Computed values

InSnSb (I4mm) / SCAN+rVV10 / ΔHf 0.11 eV per atom
Hf7Ga2O6 (C2/m) / DFT-LDA (remark: doubtful: it includes the strain energy of another functional's geometry) / ΔHf -2.60 eV per atom
Cs₂VF₂I₄ (I4/mmm) / DFT (PBEsol) / ΔHf -1.74 eV per atom
GdAgOTe (P4/nmm) / MACE-MPA-0 (machine-learned potential) / ΔHf -1.89 eV per atom
YTiAu₆ (Pmm2) / r²SCAN+SOC (remark: doubtful: it includes the strain energy of another functional's geometry) / ΔHf -0.56 eV per atom
Sn3S4Te2 (P3m1) / PET-MAD-S 1.6 (machine-learned potential) (remark: doubtful: it includes the strain energy of another functional's geometry) / ΔHf -0.32 eV per atom
Mn₂Fe₃Ga₃ (Pmmm) / DFT (PBEsol) / ΔHf -0.13 eV per atom
Ni₂AgAl₄ (R-3m) / r2SCAN meta-GGA / ΔHf -0.25 eV per atom
Zn₂CdTe₃ (Cmc2₁) / DFT (PBEsol) / ΔHf -0.39 eV per atom
In4AsSb3 (Pc) / DFT (PBEsol) / ΔHf -0.09 eV per atom
LuCuMgAs₂ (P3m1) / r²SCAN+D3(BJ) (remark: doubtful: it includes the strain energy of another functional's geometry) / ΔHf -0.93 eV per atom
PtAgCu₂Al₆ (P3m1) / TM / ΔHf -0.26 eV per atom
CaPd6Bi (Cmmm) / r2SCAN meta-GGA (remark: doubtful: it includes the strain energy of another functional's geometry) / ΔHf -0.41 eV per atom
Sr₆TaS₈ (Fm-3m) / SOGGA / ΔHf -1.83 eV per atom
NiTe₅ (Cmmm) / r2SCAN meta-GGA / ΔHf 0.00 eV per atom
LiAlSe2 (I-42d) / r2SCAN meta-GGA / ΔHf -1.28 eV per atom
ordered Ti₂Sn₀.₅Si₀.₅C (P-6m2) / HSE06 hybrid DFT (remark: doubtful: it includes the strain energy of another functional's geometry) / ΔHf -0.87 eV per atom
Ta8Ge (I4/mmm) / r2SCAN meta-GGA / ΔHf -0.07 eV per atom
ScAu₆Zn (P4/mmm) / SevenNet-l3i5 (machine-learned potential) / ΔHf -0.35 eV per atom
NbWS₂Se₂ (Pm) / r²SCAN+D3(BJ) / ΔHf -0.94 eV per atom
CaRuPtSi₂ (I-4m2) / r2SCAN meta-GGA / ΔHf -0.95 eV per atom
Mo₃Ru₃AgAl (Pmm2) / r²SCAN+rVV10 / ΔHf 0.18 eV per atom
ordered Sn₀.₂₅Ge₀.₇₅Te (Pmmm) / WC (remark: doubtful: it includes the strain energy of another functional's geometry) / ΔHf -0.11 eV per atom
CdSnSeTe (I-4m2) / DFT (PBEsol) / ΔHf -0.34 eV per atom
ordered Cd₀.₂Hg₀.₆Zn₀.₂Se (Imm2) / r2SCAN meta-GGA / ΔHf -0.45 eV per atom
NbAs₂ (Pa-3) / DFT-LDA (remark: doubtful: it includes the strain energy of another functional's geometry) / ΔHf 0.20 eV per atom
C₁₀H₇N₃ (P-1) / DFT-LDA (remark: doubtful: it includes the strain energy of another functional's geometry) / ΔHf -0.03 eV per atom
TiNi₆Al (Pmm2) / HSE06 hybrid DFT (remark: doubtful: it includes the strain energy of another functional's geometry) / ΔHf -0.35 eV per atom
CuInSe₂ (Ima2), ordered, space group Ima2 / HSE06 hybrid DFT (remark: doubtful: it includes the strain energy of another functional's geometry) / ΔHf -0.56 eV per atom; vs lab value: CuInSe2 (I-42d): formation enthalpy -200 kJ/mol, or -0.52 eV/atom
MgIn₂HfN₄ (P2/m) / DFT-LDA (remark: doubtful: it includes the strain energy of another functional's geometry) / ΔHf -0.83 eV per atom
ordered Cd₀.₅Zn₀.₅Se₀.₈₇₅Te₀.₁₂₅ (Pmm2) / HSE06 hybrid DFT / ΔHf -0.76 eV per atom
FePt3Ni8 (P2/m) / DFT (PBEsol) / ΔHf -0.10 eV per atom